Task: estimate the r2SCAN result for Sc3Au2Ga4 [C2/m, monoclinic].
Answer: Fermi-level DOS including spin-orbit effects 0.41 per eV per atom

Q: What does r2SCAN+rVV10 give for Tl2Np2TiS6 [C2/m, monoclinic]?
A: The enthalpy of formation is -1.46 eV per atom.

Task: estimate the r2SCAN result for Y3Mg4Ni4 [Immm, orthorhombic].
Answer: ε_2 at 0.5 eV excluding the intraband (Drude) term 89, ε_2 at 0.75 eV excluding the intraband (Drude) term 66, ε_2 at 1 eV excluding the intraband (Drude) term 41, ε_2 at 1.25 eV excluding the intraband (Drude) term 30, ε_2 at 1.5 eV excluding the intraband (Drude) term 27 and ε_2 at 2 eV excluding the intraband (Drude) term 16

Task: estimate the r2SCAN+rVV10 result for Y2Se5 [Cmcm].
Answer: Y 4d contribution to N(E_F) in states per eV per Y atom 0.025 and Se 4p contribution to N(E_F) in states per eV per Se atom 0.17

Task: estimate the r2SCAN result for BaAgO2 [P4/mmm, tetragonal].
Answer: lightness in the CIE L*a*b* color space 56, a* 19, b* (CIELAB color) 26 and colour coordinate C* (CIELAB) 33

Task: estimate the r2SCAN+U result for FrFeF6 [R-3m, rhombohedral].
Answer: Fe-site μ_spin magnitude (incl. SOC) 2.52 μB

Task: estimate the r2SCAN+U+rVV10 result for FrKMnCl4 [P21/m].
Answer: V_zz(Fr) 7.87 ×10²¹ V/m², η_Q(Fr) 0.68, V_zz(K) -1.21 ×10²¹ V/m², η_Q(K) 0.86, magnitude of the K quadrupole coupling constant 1.77 MHz and highest nuclear quadrupole resonance frequency of potassium 0.990 MHz

Q: What does r2SCAN give for Cs2Th(NO3)6 [P21/c, monoclinic]?
A: The number of 5p electrons per cesium atom in filled states is 6.0, the centroid of the occupied Cs 5p PDOS (E_VBM = 0) is -5.22 eV, the number of 6d electrons per thorium atom in filled states is 1.4, the centroid of the occupied Th 6d PDOS (E_VBM = 0) is -4.09 eV, the number of 5f electrons per thorium atom in filled states is 0.6 and the centroid of the occupied Th 5f PDOS (E_VBM = 0) is -1.92 eV.

Q: What does r2SCAN give for CaAuZnSi2 [I-4m2, tetragonal]?
A: The ρλ figure of merit along the worst transport axis is 20.9 ×10⁻¹⁶ Ω m².

Task: estimate the r2SCAN result for ZrNiCuAl [P63mc].
Answer: ε_2 at 0.5 eV excluding the intraband (Drude) term 35, ε_2 at 0.75 eV excluding the intraband (Drude) term 35, ε_2 at 1 eV excluding the intraband (Drude) term 26, ε_2 at 1.25 eV excluding the intraband (Drude) term 19, ε_2 at 1.5 eV excluding the intraband (Drude) term 14 and ε_2 at 2 eV excluding the intraband (Drude) term 17

Q: What does r2SCAN give for Ca2CuAu4Al3 [P-4m2, tetragonal]?
A: The bare Drude plasma energy is 5.43 eV, the minimum unscreened ħω_p over polarizations is 4.12 eV, the lowest volume plasmon energy E_p is 8.61 eV, the plasmonic figure of merit −ε′/ε″ at 633 nm is 1.2, the solar absorptivity of the opaque material is 26 % and the luminous transmittance of a 10 nm thick film is 33 %.

Q: What does r2SCAN+rVV10 give for Ba2Au4BiSb3 [P-4m2, tetragonal]?
A: The mean atomic volume is 26.9 Å3/atom.

Q: What does r2SCAN give for ErCuSn [P63/mmc, hexagonal]?
A: The lightness in the CIE L*a*b* color space is 76, the a* is 7, the b* (CIELAB color) is 17 and the colour coordinate C* (CIELAB) is 18.

Q: What does r2SCAN give for Ca3Ni7C2 [R-3m, rhombohedral]?
A: The g(E_F) is 0.31 per eV per atom.

Task: estimate the r2SCAN result for TlCeF6 [Fm-3m, cubic].
Answer: local magnetic moment on Tl 0.19 μB, local magnetic moment on Ce 0.29 μB and local magnetic moment on F 0.04 μB

Task: estimate the r2SCAN result for Sc12Co5Sn [Immm, orthorhombic].
Answer: number of 3d electrons per scandium atom in filled states 1.9, occupied Sc 3d band centre relative to E_F -1.47 eV, number of 3d electrons per cobalt atom in filled states 8.0, occupied Co 3d band centre relative to E_F -1.91 eV, number of 5s electrons per tin atom in filled states 1.4 and occupied Sn 5s band centre relative to E_F -7.80 eV

Q: What does r2SCAN give for Ti2IrPt [Cmmm, orthorhombic]?
A: The calculated band-gap energy (incl. SOC) is 0.00 eV.

Q: What does r2SCAN+rVV10 give for PtSiBi [R-3m, rhombohedral]?
A: The number of 5d electrons per platinum atom in filled states is 8.9, the occupied Pt 5d band centre relative to E_F is -4.65 eV, the number of 3p electrons per silicon atom in filled states is 2.6, the occupied Si 3p band centre relative to E_F is -4.60 eV, the number of 6s electrons per bismuth atom in filled states is 1.9 and the occupied Bi 6s band centre relative to E_F is -10.89 eV.

Task: estimate the r2SCAN result for La2Ga3Ge2 [C2/m, monoclinic].
Answer: lightness in the CIE L*a*b* color space 78, a* -1, b* (CIELAB color) 0.00 and colour coordinate C* (CIELAB) 1

Task: estimate the r2SCAN+U shifted to the HSE06 gap result for 2H-BaNiO3.
Answer: direct optical absorption onset E_onset at 1 μm⁻¹ 3.49 eV, calculated blueshift of the absorption onset from the bandgap 0.25 eV, direct optical absorption onset E_onset at 10 μm⁻¹ 3.67 eV, 589 nm absorption coefficient due to k-conserving transitions 0.00 per μm and theoretical maximum power conversion efficiency of a 0.5 μm thick solar cell from direct absorption 1.5 %

Q: What does r2SCAN give for Pt6CuZn3 [P21/m, monoclinic]?
A: The shortest Pt–Cu distance is 2.56 Å, the shortest Pt–Zn distance is 2.59 Å and the closest Pt–Pt contact distance is 2.70 Å.

Q: What does r2SCAN give for MnGaAl3 [Imma, orthorhombic]?
A: The d ln M/d ln V is 2.30 and the bulk modulus B is 83.8 GPa.

Task: estimate the r2SCAN result for K3NaPb2O6 [C2/m, monoclinic].
Answer: hole eff. mass (a direction) 5.7 m0, m*_h,b 7.7 m0 and hole effective mass perpendicular to the ab plane 9.6 m0

Q: What does r2SCAN give for Cs2TiW3O12 [R-3m]?
A: The number of 2p electrons per oxygen atom in filled states is 4.9 and the centroid of the occupied O 2p PDOS (E_VBM = 0) is -2.25 eV.